Calculations on interstitial O near the interface of amorphous HfO2 on amorphous In2O3 (1.0 Å into the amorphous In2O3 from interface 1, bonded to 1 Hf + 2 In at charge +2, bonded to 2 Hf + 2 In at charge -2, Fermi level at the VBM of amorphous In2O3, against O2 molecules) with HSE06 (remark: one site in one model; the defect moves or rebonds away from this site; not checked against measurements) yield a formation energy (charge +2) of -1.66 eV. With PBEsol on HSE06 geometries, we obtain for the Mg(In)–Sn(In) center in c-In2O3 (charge +1, spin 1/2, on the In site with 6 O at a mean 2.18 Å and the In site with 6 O at a mean 2.19 Å, about C1 symmetry, nucleus: In with 6 O at 2.11 to 2.29 Å, 2.29 Å from the atom with the most spin) a quadrupole coupling eQVzz/h of ¹¹⁵In of 155 MHz and a net spin on the atom (in its Voronoi cell) of -0.004 electrons. Calculations on an O atom (bonded to 1 In, 2 Ga and 1 Zn; 3.35 Å from the defect) at interstitial H (charge +1; as a hydroxyl; nearest metals Ga at 2.4 Å, Ga at 2.5 Å, In at 2.7 Å, Ga at 2.9 Å and Ga at 3.0 Å) in amorphous mixed oxide of indium, gallium and zinc in the atomic proportions 2:3:1 with r2SCAN (remark: such values missed their lab check; a learned potential made the glass) yield a quadrupole coupling C_Q of ¹⁷O of 2.17 MHz and a field-gradient asymmetry η of 0.80. Calculations on P-4m2 InAlP2 with 6.8×10²⁰ Mg atoms/cm³ occupying 6.25% of the Al positions (ordered alloy, periodic array of neutral dopants, at the undoped r2SCAN lattice, no spin-orbit coupling) with LAK on r²SCAN geometries (remark: not checked against measurements) yield a Fermi level below the valence band edge (undoped host with as many holes in jellium) of 0.199 eV. Calculations on the Cl(O)–Sr(Zr) center in m-ZrO2 (charge -2, spin 1/2, on the O site with 3 Zr at a mean 2.09 Å, about C1 symmetry, nucleus: Zr with 7 O at 2.06 to 2.30 Å, 3.09 Å from the atom with the most spin) with DD-PBE0 on HSE06 geometries (remark: hardly checked against measurements for such a metal; the orbital term is left out, and may be large; the isotropic part lacks core polarization) yield an axial ⁹¹Zr hyperfine coupling b (A∥ = a + 2b) of -7.50 MHz. Calculations on rutile TiO2 codoped with 1 Sc_Ti and 1 Cl_O per 16 f.u. (lowest arrangement found, stress-free, space group Cm, the ideal rutile cell's axes a ≤ b) with r²SCAN+rVV10 (remark: not checked against measurements; the rutile cell can't hold a distortion that may lower it; undoped rutile TiO2 comes out much too soft; includes local shifts around the defects) yield a mean polar displacement of Ti along a of 0.069 Å, a mean polar displacement of Ti along b of 0.069 Å and a mean polar displacement of Ti along c of 0.009 Å. With r²SCAN+rVV10, we obtain for α-PbO2-type TiO2 with 1 Zn and 2 Sb both substituting for Ti per 16 formula units (lowest arrangement found, stress-free) (remark: this method missed its lab check; the rutile cell can't hold a distortion that may lower it; these methods wrongly put other TiO2 phases below rutile; the α-PbO2-type cell's phonons weren't tested) an energy relative to the rutile phase of -16.0 meV per formula unit. With HSE06, we obtain for the Ta(i) defect in beta-Si3N4 (net spin 3 μB at charge +2 and 2 μB at charge +1) a transition level above valence band (+2/+1) of 3.12 eV and a transition level below conduction band (+2/+1) of 2.65 eV. With r²SCAN on HSE06 geometries, we obtain for the Sn(Hf)–Cu(i) center in monoclinic HfO2 (charge 0, spin 1/2, about C1 symmetry, nucleus: O with 1 Sn at 2.15 Å and 3 Hf at 2.15 to 2.23 Å, 2.15 Å from the atom with the most spin) (remark: this charge is never the stable one) a quadrupole coupling eQVzz/h of ¹⁷O of -1.61 MHz and a net spin on the atom (in its Voronoi cell) of 0.053 electrons. With PBEsol, we obtain for a single C atom adsorbed on Rh(111) (remark: not checked against measurements) an adsorption energy from the free atom (negative if bound) of -7.965 eV. With r2SCAN, we obtain for an O atom (bonded to 1 In and 2 Ga; 2.93 Å from the defect) at an O vacancy (charge 0; the missing O was bonded to 1 In and 2 Ga; nearest metals Ga at 1.2 Å, In at 2.2 Å, Ga at 2.6 Å, Ga at 2.8 Å and Ga at 3.5 Å) in indium gallium oxide (amorphous, 1 In per 2 Ga) (remark: such values missed their lab check; a learned potential made the glass) a quadrupole coupling C_Q of ¹⁷O of 4.99 MHz and a field-gradient asymmetry η of 0.12. With HSE06 on r²SCAN geometries, we obtain for an O atom (neighbours Ga at 1.87 Å (which has 4 O), Ga at 1.88 Å (5 O), Ga at 1.90 Å (3 O); 2.64 Å from the defect) at interstitial H (charge -1; as H on metal; nearest metals Ga at 1.5 Å, Ga at 3.0 Å, Ga at 3.0 Å, Ga at 3.2 Å and Ga at 3.3 Å) in indium gallium oxide (amorphous, 1 In per 5 Ga) (remark: such values missed their lab check; a learned potential made the glass; usually not the lowest form at this charge) a quadrupole coupling C_Q of ¹⁷O of 5.78 MHz and a field-gradient asymmetry η of 0.30.